Calculated properties

formula & space group & system & theory & remark & result & experiment \\
\hline
Cd11Si4O18F2 & P4mm & - & HSE06 & - & formation energy -1.8 eV per atom & - \\
Mg3TeSe2 & P-3m1 & - & r²SCAN & - & shear modulus 41 GPa; Young's modulus 100 GPa & - \\
TiP$_{2}$O$_{7}$ & No. 176 & - & G0W0@r2SCAN & - & computed band gap by G0W0 5.90 eV & - \\
Na2ZnSn2As4 & P-4m2 & - & HSE06 & - & computed band gap 0.0 eV & - \\
ArHgXe$_{34}$ & No. 187 & - & HSE06 & - & computed band gap 5.9 eV & - \\
BaAl$_{2}$Te$_{4}$ & No. 125 & - & the study of doping limits (r2SCAN+rVV10, against HSE06's band edges) & - & p-type doping limit above the valence-band top 0.11 eV; n-type doping limit below the conduction-band bottom -0.13 eV; higher doping limit 0.11 eV & - \\
Ta3GaN & Cmcm & (130) surface & r²SCAN & - & surface energy 1.7 J/m² & - \\
LaY$_{2}$B$_{6}$ & No. 166 & - & r²SCAN & - & density 5.45 g/cm³; cohesive energy 5.93 eV/atom; states at Fermi level 0.395 per eV per atom & - \\
ZnWN$_{2}$ & No. 160 & - & r²SCAN & - & volume 11 Å³ per atom & - \\
MnSiAs2O6 & P-1 & compare: mixture & LDA & - & volume in LDA 13.72 Å³ per atom; formation energy in LDA -1.902 eV per atom; largest moment on an atom in LDA 3.64 μB & - \\
LiTiRhGe & F-43m & - & HSE06 & - & computed band gap 1.9 eV & - \\
cubic perovskite PbTiO$_{3}$ & - & - & r²SCAN & - & shear modulus 103 GPa; Young's modulus 263 GPa & PbTiO3 (P4mm): Young's modulus = 81 GPa (298 K) \\
Fe$_{2}$CoNi$_{3}$ & No. 123 & - & r²SCAN & - & computed band gap 0.0 eV & - \\
InGaAl2Sb4 & I-4 & - & r²SCAN & - & volume 31 Å³ per atom & - \\
KCu$_{2}$GeSe$_{4}$ & No. 121 & - & r2SCAN+rVV10 & - & bulk modulus 48 GPa & - \\
baryte (BaSO$_{4}$) & - & - & r²SCAN & - & formation energy -2.5 eV per atom & formation enthalpy = -1473.2 kJ/mol (298 K) \\
Nd7B8C8TeSeS3 & Aea2 & - & r2SCAN+rVV10 & with most of the surface rearranged & flatness of the equilibrium shape 3.51; share of the equilibrium shape on its main form of face 61 %; mean surface energy of the equilibrium shape 0.83 J/m²; formation energy of a 5 nm particle -0.869 eV per atom; sphericity of the equilibrium shape 0.71 & - \\
Co5Al3 & P4/mmm & double counting: fixed, kelvin: 600 & r2SCAN+DMFT at 600 K with a fixed double counting & - & magnetic ions' share of the states at the poorer edge of the gap by DMFT, taken as 0 if there is no gap or a wide band sets it 0.00 % & - \\
LaPd$_{3}$Si(101) surface & No. 74 & - & r²SCAN & - & surface energy 1.2 J/m² & - \\
Ge$_{8}$SbTe & No. 36 & - & r2SCAN+D4 & - & formation energy 0.0 eV per atom & - \\
Na$_{3}$ScGe$_{2}$Se$_{6}$ & No. 5 & - & r2SCAN+rVV10 & - & formation energy -1.1 eV per atom & - \\
Fe$_{3}$B$_{2}$ & No. 127 & - & r²SCAN & - & net magnetic moment 1.4 μB per atom & - \\
CdGaON & No. 164 & - & r²SCAN & - & bulk modulus 138 GPa & - \\
Ti2FeCo3GaGe & P4/nmm & (114) surface & r²SCAN & - & work function 4.4 eV & - \\
CsSc$_{20}$S$_{22}$ & No. 25 & - & GGA-PBEsol & - & volume 19 Å³ per atom & - \\
CsY3Zr5N9 & P3m1 & - & r2SCAN+rVV10 & - & bulk modulus 178 GPa & - \\
La2SnO5 & Pnma & - & r²SCAN & - & formation energy -3.0 eV per atom & - \\
Be$_{4}$GeN$_{4}$(102) surface & No. 137 & - & r²SCAN & - & surface energy 2.1 J/m² & - \\
Rb$_{2}$Cu$_{2}$ThS$_{4}$ & No. 12 & - & HSE06 & - & computed least direct gap 2.11 eV; density 4.92 g/cm³ & - \\
CaScSiO$_{4}$(OH) & No. 19 & non-spin-polarized & r²SCAN & - & computed band gap 4.6 eV & - \\
CaTaO$_{3}$(001) surface & No. 62 & - & r²SCAN & - & work function 3.4 eV & - \\
CuMg$_{8}$Ni$_{15}$O$_{24}$ & No. 8 & - & r2SCAN+U & - & shear modulus 110 GPa; Young's modulus 279 GPa & - \\